Calculated properties

reaction Zr(CH3O)* + H* → Zr* + CH3OH* on Al-terminated D023-ZrAl3(110) by rev-vdW-DF2 (remark: the saddle is only one stage's, and another may be higher; DFT didn't follow the whole path) → transition-state Zr–O bond length for the bond being broken 3.04 Å, TS O···H distance (bond formation) 0.98 Å, absolute value of the transition-state imaginary frequency, frozen slab 40 1/cm, total net Bader charge of the adsorbed species in the TS geometry 0.48 e, ZPVE correction to the forward barrier height 0.14 eV